Crystal	Symmetry	Functional	Bulk modulus K [GPa]
hexagonal SnAt2	P63mc, #186	rVV10	18
rhombohedral NaScBi2O6	R3, #146	SevenNet-0 (machine-learned potential)	85
cubic Ra2ScSbO6	Fm-3m, #225	PET-MAD-S 1.6 (machine-learned potential)	127
cubic CsRbV2N4	F-43m, #216	vdW-DF-cx	112
triclinic Mg5Rh4Ga2	P-1, #2	DFT-PBEsol	108
monoclinic aluminium monotelluride	C2/m, #12	r2SCAN+D3(BJ)	24
orthorhombic Cd4ZnS5	Imm2, #44	PET-OMAD-S (machine-learned potential)	62
tetragonal Cs2YbCl4	I4/mmm, #139	PET-OMat-S (machine-learned potential)	16
tetragonal BaSr3Sb2O	I4mm, #107	DFT (LDA)	45
orthorhombic LaCuGa3	Fmm2, #42	MACE-MPA-0 (machine-learned potential)	71
tetragonal La2RhAl4Ge2	I4/mmm, #139	PET-OMAD-S (machine-learned potential)	82
Hf4Zr2CN5	C2/m	PET-OMat-S (machine-learned potential)	244